Computed values

Within r²SCAN+rVV10, ReCr2O6(100) (P42/mnm) (6.7 Å film) is found to have a largest local magnetic moment (spin contribution) of 2.522 μB. Within PBEsol+DMFT, Cu substituting for Ag (site 2 of 2) in Sc3PdAg3O8 (C2/m) (1 in 6) is found to have a maximum long-time d-shell magnetic moment in the paramagnetic phase of 0.033 μB and a largest instantaneous d-shell moment m_inst of 1.118 μB. Rb2VF2Cl4(110) (C2/m) (11.2 Å film) was studied in HSE06, where its E_vac − E_VBM equals 7.6 eV. NdRh2B2C (I4/mmm) was studied in r2SCAN, where its net magnetization equals 0.5 μ_B/atom.